Task: estimate the r2SCAN+rVV10 result for BH3 adsorbed on bare Co(0001) (coverage 1.19 per nm², intact).
Answer: shortest bond from adsorbate B to surface Co 2.06 Å, shortest bond from adsorbate H to surface Co 1.80 Å and largest Δr(B–H) upon adsorption 0.074 Å